A neutral vacant zinc site (Va_Zn) (site 1 of 3) in CaZn3F8 (Cm) (periodic cell with 36 atoms) was studied in LDA, where its largest spin moment on one atom equals 0.000 μB.
Ca2RhNiGe2 (P-4m2) was studied in HSE06, where its density of states within about 0.4 eV of the Fermi level equals 0.626 states/eV per atom.
Within r²SCAN+D3(BJ), a phosphorus atom occupying a sulfur lattice site (P_S) (site 3 of 3) in ordered ZnS0.6Te0.4 (R3m) (substitution level 1/12) is found to have a substitution energy of 1.7 eV.
Within r2SCAN, a neutral vacant lanthanum site (Va_La) (site 5 of 5) in ordered La3In0.75Al0.25 (P4/mmm) (vs. pure elements, 32 atoms/cell) is found to have a formation energy of 1.3 eV.